With DFT-HSE06, we obtain for a neutral O vacancy (next to 2 Cr and 4 Mg) in CrVMg$_{6}$O$_{8}$ [P4/mmm] (32-atom simulation cell, with respect to the elemental phases) (remark: doubtful: it includes the strain energy of another functional's geometry) a formation energy of 5.56 eV.
With PBEsol+SOC, we obtain for LiFeHf2O6 [R3] a highest spin magnetic moment among all atomic sites of 3.996 μB and a max. abs. orbital moment on a single atom of 0.016 μB.
With DFT-r2SCAN, we obtain for In2GaAl3N6 [R3] a cell parameter a of 5.643 angstrom and a c lattice constant of 15.94 angstrom.
With DFT-r2SCAN, we obtain for Cu$_{3}$AgTi$_{2}$ [P3m1] a cell parameter a of 2.722 angstrom and a c lattice constant of 13.37 angstrom.
With DFT-PBEsol, we obtain for K$_{3}$HSe$_{2}$O$_{8}$ [C2/m] a mean high-frequency relative permittivity of 2.542 and a mean long-wavelength refractive index of 1.594.
Calculations on Zr substituting for Al in γ-TiAl [P4/mmm] (1 in 16) with AM05 yield a density of states within about 0.4 eV of the Fermi energy of 0.928 states/eV per atom.
Calculations on AuPd$_{2}$Ba(11$\bar{2}$0) surface [R$\bar{3}$m] (film thickness 4.6 Å) with r²SCAN+SOC yield a workfunction of 3.81 eV.
Calculations on a Tl atom occupying an Al lattice site (site 3 of 3) in Al$_{3}$GaInSb$_{5}$ [P1] (sublattice concentration 1/9) with DFT-PBEsol yield a substitution energy E$_{sub}$ of 0.66 eV.